DFT results

LaInTeO6 (P-31c) was studied in DFT-r2SCAN, where its in-plane (ab) hole effective mass equals 6.8 m_e and its hole effective mass along the c axis equals 3.3 m_e.
FeICl5 (C2/c) was studied in r2SCAN+U+rVV10, where its hole effective mass along [010] equals 1.6 m_e, its hole effective mass at 18° from [101] equals 1.7 m_e and its hole effective mass at 23° from [10$\bar{1}$] equals 4.9 m_e.
Ca$_2$CoSbO$_6$ (P2$_1$/c) was studied in r2SCAN+U, where its hole eff. mass (4° from ab-plane normal) equals 1.1 m_e, its hole effective mass along [010] equals 2.1 m_e and its m$_h$* (4° from a) equals 2.2 m_e.
Within DFT-r2SCAN, TlHF$_2$ (I4/mcm) is found to have an in-plane (ab) hole effective mass of 0.95 m_e and a hole effective mass along the c axis of 1.9 m_e.
Within DFT-r2SCAN, Nd$_3$RuO$_7$ (Amm2) is found to have a hole effective mass along [010] of 7.5 m_e and a hole effective mass along the c axis of 11 m_e.
Within DFT-r2SCAN, Sr$_3$Ce$_3$NpN$_8$ (R$\bar{3}$m) is found to have a hole effective mass along the c axis of 32 m_e.
NaHfCl$_{14}$ (P1) was studied in r2SCAN+rVV10, where its hole effective mass at 6° from the c axis equals 11 m_e, its hole effective mass at 13° from [1$\bar{1}$0] equals 21 m_e and its hole effective mass at 24° from [110] equals 35 m_e.
Within r2SCAN+U, Cr$_2$Ti$_3$Sb(PO$_4$)$_6$ (P1) is found to have a hole effective mass at 7° from [110] of 20 m_e.
C$_4$H$_{18}$Cl$_2$CuN$_{10}$O$_2$ (P$\bar{1}$) was studied in r2SCAN+rVV10, where its hole effective mass along [010] equals 13 m_e.
Within DFT-r2SCAN, DySr₂NaF₈ (I-4m2) is found to have an in-plane (ab) hole effective mass of 2.8 m_e and a hole effective mass along the c axis of 14 m_e.
Within DFT-r2SCAN, Li$_4$HfTiO$_6$ (C2) is found to have a hole eff. mass (9° from ab-plane normal) of 1.2 m_e, a m$_h$* (9° from a) of 3.1 m_e and a hole effective mass along [010] of 3.8 m_e.
CaV$_2$O$_4$ (R3m) was studied in r2SCAN+U, where its in-plane (ab) hole effective mass equals 7.6 m_e and its hole effective mass along the c axis equals 11 m_e.
Within DFT-r2SCAN, magnesium dimolybdate (P2$_1$) is found to have a hole effective mass along [010] of 27 m_e and a hole effective mass along a* of 44 m_e.
Within DFT-r2SCAN, Ba3La2MoO9 (P-3m1) is found to have an in-plane (ab) hole effective mass of 1.7 m_e and a hole effective mass along the c axis of 2.1 m_e.
Within DFT-r2SCAN, Na2HgO2 (I4/mmm) is found to have an in-plane (ab) hole effective mass of 2.8 m_e and a hole effective mass along the c axis of 3.9 m_e.
K$_2$SrV$_3$F$_{12}$ (C2/m) was studied in r2SCAN+U, where its hole eff. mass (11° from ab-plane normal) equals 1.6 m_e and its hole effective mass along [010] equals 4.7 m_e.